First-principles data

Formula  Symmetry  Method  Calculated smallest direct gap [eV]
C₂H₈Cl₂N₄Te₂Zn  P1̄  TM  2.885
AlB₄N₅  I4̄  TASK  5.858